DFT results

ReP3 in Pnma, (001) surface, 12.9 Å film; GGA-PBE; work function 4.81 eV
B1 silver chloride, (001) face, 21.8 Å film; SevenNet-l3i5 (machine-learned potential); surface energy 0.11 J/m2
monoclinic PbSnSTe in Cm, (010) face, 8.8 Å film; PET-MAD-S 1.6 (machine-learned potential); surface energy 0.19 J/m2
tetragonal Al2AgCo in P4/mmm, (110) face, 8.0 Å film; LDA; density of states within about 0.2 eV of the Fermi level 0.491 states/eV per atom; largest spin moment on one atom 0.000 μB
cubic Ga3Ta12Ge in Fm-3; GGA-PBE; volume 17.5 Å³/atom
Pt2Ni in P-3m1; GGA-PBEsol; volume 13.7 Å³/atom
anatase titanium dioxide, (110) face, 8.0 Å film; GGA-PBEsol; mean distance to the nearest neighbour 1.825 Å; distance between the film's outermost nuclei 6.991 Å; shortest distance between two atoms 1.780 Å
tetragonal TiZr2HfO8 in P-42m, neutral titanium interstitial, 24-atom cell, from the pure elements; SevenNet-0 (machine-learned potential); formation energy 1.91 eV